Simulation summary

rev-vdW-DF2 run on reaction Ir(C2H4)2(acac)* → Ir(CH3C(O)CC(CH3)O)(C2H4)2* + H* on Ir(111) precovered with 5.6 NH per nm², 1.61 nm² cell, acac: acetylacetonate (remark: this method missed its lab check on clean surfaces' barriers; the layer has a lower arrangement that the search missed; the layer rearranges into a higher form than its reference, and a lower one may exist; the search may have missed a lower arrangement of the layer) finished: barrier height from the adsorbed reactant to the transition state = 1.23 eV, apparent activation energy relative to the gas-phase reactant = -0.12 eV, transition-state destabilisation relative to the clean surface, both energies referenced to the gas (positive = less stable) = 1.69 eV
r²SCAN+rVV10//rev-vdW-DF2 run on bond cleavage in (CH3)2NNH2* yielding CH3N(CH2)NH2* and H* on the (110) facet of Mo after preadsorption of 2.3 C5H4Et per nm², 1.75 nm² cell (remark: the same calculation in rev-vdW-DF2 missed its lab check on clean surfaces' barriers) finished: barrier height from the adsorbed reactant to the transition state = 0.65 eV
rev-vdW-DF2 run on the reaction N2O* → N2* + O* on Rh(111) precovered with 1.9 acac per nm², 1.57 nm² cell, acac: acetylacetonate (remark: this method missed its lab check on clean surfaces' barriers) finished: barrier height from the adsorbed reactant to the transition state = 0.09 eV, activation barrier for the back reaction starting from separately adsorbed products = 2.58 eV, apparent activation energy relative to the gas-phase reactant = -0.55 eV
RPBE//rev-vdW-DF2 run on reaction Ru(C2H5)Cp(CO)2* → Ru(cyclo[CCHCHCHCH])(C2H5)(CO)2* + H* on Ru(10-15) precovered with 8.9 CO per nm², 1.69 nm² cell (remark: the barrier may be far too high, as the path may not begin at the reactant's lowest pose; the reactant is unbound in this method, so this means little) finished: barrier height from the adsorbed reactant to the transition state = 1.22 eV